Simulation summary

[r2SCAN] orthorhombic NiGe(100) slab, slab thickness = 10.6 Å: DOS within ~0.2 eV of EF = 0.423 states/eV per atom
[r2SCAN] hafnium tungsten nitride (HfWN2) (P-6m2, no. 187), (11-20)-oriented surface, slab thickness = 5.8 Å: DOS within ~0.2 eV of EF = 0.612 states/eV per atom